With r2SCAN, we obtain for Na3Tl3CoO8 (R-3m) an EFG tensor eigenvalue V$_{zz}$ for Na of -0.90 ×10²¹ V/m², an asymmetry parameter η of the Na EFG tensor of 0.89, an absolute value of eQV_zz/h at the sodium nucleus of 2.27 MHz, a Na NQR frequency ν$_{NQR}$ (highest line) of 1.28 MHz, an EFG tensor eigenvalue V$_{zz}$ for Tl of 23.0 ×10²¹ V/m² and an asymmetry parameter η of the Tl EFG tensor of 0.26. Calculations on CaLaAu$_4$Zn$_2$ (P4/mmm) with r2SCAN yield an EFG tensor eigenvalue V$_{zz}$ for Ca of 0.60 ×10²¹ V/m², an asymmetry parameter η of the Ca EFG tensor of 0.00, an absolute value of eQV_zz/h at the calcium nucleus of 0.589 MHz, a Ca NQR frequency ν$_{NQR}$ (highest line) of 0.126 MHz, an EFG tensor eigenvalue V$_{zz}$ for La of -0.49 ×10²¹ V/m² and an asymmetry parameter η of the La EFG tensor of 0.00. With r2SCAN, we obtain for MgPd2Al5 (Immm) an EFG tensor eigenvalue V$_{zz}$ for Mg of 2.47 ×10²¹ V/m², an asymmetry parameter η of the Mg EFG tensor of 0.35, an absolute value of eQV_zz/h at the magnesium nucleus of 11.9 MHz, a Mg NQR frequency ν$_{NQR}$ (highest line) of 3.49 MHz, an EFG tensor eigenvalue V$_{zz}$ for Pd of -6.39 ×10²¹ V/m² and an asymmetry parameter η of the Pd EFG tensor of 0.19. Calculations on PbMgPuO$_6$ (P-31c) with r2SCAN yield an EFG tensor eigenvalue V$_{zz}$ for Pb of -1.18 ×10²¹ V/m², an asymmetry parameter η of the Pb EFG tensor of 0.00, an EFG tensor eigenvalue V$_{zz}$ for Mg of 0.36 ×10²¹ V/m², an asymmetry parameter η of the Mg EFG tensor of 0.00, an absolute value of eQV_zz/h at the magnesium nucleus of 1.73 MHz and a Mg NQR frequency ν$_{NQR}$ (highest line) of 0.520 MHz.